Simulation summary

When Bi2La3Sb (Immm) is calculated with r²SCAN+rVV10, the imaginary dielectric function ε2 (interband only) at 3 eV is 11 and the imaginary dielectric function ε2 (interband only) at 5 eV is 10.
When La2IrAu (P21/m) is calculated with r2SCAN, the imaginary dielectric function ε2 (interband only) at 0.5 eV is 52, the imaginary dielectric function ε2 (interband only) at 0.75 eV is 25, the imaginary dielectric function ε2 (interband only) at 1 eV is 16, the imaginary dielectric function ε2 (interband only) at 1.25 eV is 12, the imaginary dielectric function ε2 (interband only) at 1.5 eV is 11 and the imaginary dielectric function ε2 (interband only) at 2 eV is 17.